DFT results

MgMoF6 (C2/m), sheet, 1 layer | r²SCAN+D3(BJ)-ATM | conduction band minimum below the vacuum level: 6.03 eV
hexagonal LaH₃O₃ (P6₃/m), (0001)-oriented surface, 9.5 Å thick | PBEsol | conduction band minimum below the vacuum level: 1.62 eV
AgBS2, (100) film, about 13 Å thick (on the ordered crystal's own axes), with Te for the outermost S | HSE06 | conduction band minimum below the vacuum level: 3.85 eV
Li6UO6 (R-3m), (10-11) surface, 5.2 Å film | r²SCAN+SOC | conduction band minimum below the vacuum level: 2.53 eV
trigonal Pb₃Se₂Te (P-3m1), (10-10)-oriented surface, 11.4 Å thick | r2SCAN | conduction band minimum below the vacuum level: 3.90 eV
orthorhombic KH₂N (P2₁2₁2), (100)-oriented surface, 9.2 Å thick | HSE06 | conduction band minimum below the vacuum level: 1.04 eV
orthorhombic SnGeTe₂ (Pmc2₁), 2D sheet, N = 3 layers | MGGAC (remark: doubtful) | conduction band minimum below the vacuum level: 3.49 eV
orthorhombic Ga₂PAs (Pca2₁), (100)-oriented surface, 10.2 Å thick | PBEsol | conduction band minimum below the vacuum level: 4.16 eV